Simulation summary

1. tetragonal Al2Ni2Sc (space group P4/nmm): r2SCAN N(E) within ~0.4 eV of E_F 0.627 states/eV per atom
2. triclinic Nb5C2 (space group P-1), neutral niobium-site vacancy (site 2 of 3), 28-atom host supercell: HSE03 N(E) within ~0.4 eV of E_F 0.534 states/eV per atom
3. triclinic Pd13B2 (space group P-1), boron-site gallium, substitution level 1/4: OFR2 N(E) within ~0.4 eV of E_F 1.080 states/eV per atom
4. Ba2Au2Al6Si3 (space group I4mm), neutral Al vacancy (5-fold site), 26-atom cell: PBEsol N(E) within ~0.4 eV of E_F 0.338 states/eV per atom
5. tetragonal InNiRh2B (space group P4/mmm): WC (remark: doubtful: the average over energy may be far from the value at the Fermi level itself, and can even change the other way) N(E) within ~0.4 eV of E_F 0.398 states/eV per atom
6. monoclinic Zr3Co2Si4 (space group C2/m): vdW-DF2 N(E) within ~0.4 eV of E_F 0.655 states/eV per atom
7. MgCoNi2N (space group P2/m), O substituting for N, 1 in 6: PBEsol N(E) within ~0.4 eV of E_F 0.673 states/eV per atom, spin polarization P close to the Fermi level -24.83 %, total magnetic moment per cell 8.082 μB, highest spin moment of any atom 1.098 μB
8. trigonal ordered Hf0.25Zr0.75S0.25Te1.75 (space group P3m1), hafnium-site lutetium, substitution level 1/4: HISS N(E) within ~0.4 eV of E_F 0.116 states/eV per atom
9. tetragonal Al4Co2Ru3Nb (space group P4mm), neutral ruthenium-site vacancy (next to 8 Al, 2 Co and 4 Ru), 40-atom host supercell: HSE06 N(E) within ~0.4 eV of E_F 0.306 states/eV per atom
10. SnGe (space group R3m), neutral Ge interstitial, 32-atom cell: PBEsol N(E) within ~0.4 eV of E_F 0.190 states/eV per atom
11. hexagonal Sn3La5O (space group P63/mcm), oxygen-site phosphorus, substitution level 1/4: r2SCAN N(E) within ~0.4 eV of E_F 0.530 states/eV per atom
12. hexagonal CrMo2WN4 (space group P-6m2), nitrogen-site carbon (next to 3 Mo and 3 W), substitution level 1/16: r2SCAN N(E) within ~0.4 eV of E_F 0.509 states/eV per atom
13. Sc6As4SeS (space group C2): r2SCAN N(E) within ~0.4 eV of E_F 0.327 states/eV per atom, energy relative to the composition-weighted average of Sc3As2Se and Sc3As2S in their C2/c forms 0.898 meV per atom
14. cubic perovskite BaMoO3 (space group Pm-3m): rMS-RPBEl N(E) within ~0.4 eV of E_F 0.388 states/eV per atom
15. triclinic Sn4Ge3 (space group P1), neutral germanium-site vacancy (site 5 of 6), 28-atom host supercell: LDA N(E) within ~0.4 eV of E_F 0.286 states/eV per atom
16. D019 Co3W, cobalt-site titanium, substitution level 1/18: PBEsol N(E) within ~0.4 eV of E_F 0.937 states/eV per atom, total magnetic moment per cell 0.001 μB, highest spin moment of any atom 0.000 μB